DFT (r2SCAN) gives a H_i center in Pr23Mg4Pt7 (P63mc) (remark: 4f moments left out) a binding energy of one added H atom of 0.84 eV, a volume that one added H atom takes up of 4.8 Å³ and a change of the cell's net moment with one H atom added of -0.95 μB.
r2SCAN+rVV10 predicts that a H_i center in Pb4CdTe5 (I4/m) (remark: may include the filling of a band) has a binding energy of one added H atom of -1.07 eV.
DFT (r2SCAN) gives interstitial H in Ni2Cu2Be3Si (Pn-3m) a binding energy of one added H atom of -0.81 eV, a volume that one added H atom takes up of 3.3 Å³ and a change of the cell's net moment with one H atom added of 0.00 μB.
DFT (r2SCAN) predicts that a H_i center in Ti2SnSb3 (Fmm2) has a binding energy of one added H atom of -0.34 eV, a volume that one added H atom takes up of 5.7 Å³ and a change of the cell's net moment with one H atom added of 0.00 μB.
DFT (r2SCAN) gives a H_i center in MgTa2N3 (P63/mcm) a binding energy of one added H atom of -1.30 eV, a volume that one added H atom takes up of 2.9 Å³ and a change of the cell's net moment with one H atom added of 0.00 μB.
DFT (r2SCAN) gives a H_i center in CoRh3 (P63/mmc) (remark: in a cell of 16 atoms) a binding energy of one added H atom of -0.16 eV and a volume that one added H atom takes up of 2.3 Å³.
DFT (r2SCAN) gives a H_i center in Re8Al9Ge7 (P4mm) a binding energy of one added H atom of -0.09 eV, a volume that one added H atom takes up of 2.5 Å³ and a change of the cell's net moment with one H atom added of 0.00 μB.
DFT (r2SCAN) predicts that a H_i center in LuSc2P3 (P-3m1) has a binding energy of one added H atom of -0.73 eV, a volume that one added H atom takes up of 1.6 Å³ and a change of the cell's net moment with one H atom added of 0.00 μB.
DFT (r2SCAN) predicts that a H_i center in Mg5InSb4 (Cm) (remark: in a cell of 30 atoms) has a binding energy of one added H atom of -0.69 eV and a volume that one added H atom takes up of 41.1 Å³.
DFT (r2SCAN) gives a H_i center in TbScPd (I41/amd) (remark: 4f moments left out) a binding energy of one added H atom of 0.83 eV, a volume that one added H atom takes up of 0.6 Å³ and a change of the cell's net moment with one H atom added of 0.00 μB.
DFT (r2SCAN) predicts that a H_i center in bridgmanite (MgSiO3) (Pnma) has a binding energy of one added H atom of -4.47 eV, a volume that one added H atom takes up of 4.0 Å³ and a change of the cell's net moment with one H atom added of 1 μB.
DFT (r2SCAN) gives a H_i center in Sm12ScPd11AgSn11 (Amm2) (remark: 4f moments left out) a binding energy of one added H atom of 0.97 eV, a volume that one added H atom takes up of 0.0 Å³ and a change of the cell's net moment with one H atom added of 0.00 μB.